## Hg2BeTe3 [Cmc21]
AMSET without the carriers' screening of phonons (r²SCAN's bands fitted to HSE06's, with spin-orbit coupling) results
n-type PF_max at 600 K (AMSET, best axis): 5.9 μW/(cm K²)
electrical conductivity σ calculated with AMSET for 10¹⁹ cm⁻³ electron doping at 600 K: 272 S/cm
μe (n = 10¹⁹ cm⁻³, 600 K, AMSET): 170 cm2/V·s

## chalcopyrite AgGaSe2
AMSET without the carriers' screening of phonons (r²SCAN's bands fitted to HSE06's, with spin-orbit coupling) results
n-type PF_max at 600 K (AMSET, best axis): 5.3 μW/(cm K²)
electrical conductivity σ calculated with AMSET for 10¹⁹ cm⁻³ electron doping at 600 K: 245 S/cm
μe (n = 10¹⁹ cm⁻³, 600 K, AMSET): 153 cm2/V·s

## chalcopyrite MgSnAs2
AMSET without the carriers' screening of phonons (r²SCAN's bands fitted to HSE06's, with spin-orbit coupling) results
n-type PF_max at 600 K (AMSET, best axis): 8.6 μW/(cm K²)
electrical conductivity σ calculated with AMSET for 10¹⁹ cm⁻³ electron doping at 600 K: 493 S/cm
μe (n = 10¹⁹ cm⁻³, 600 K, AMSET): 307 cm2/V·s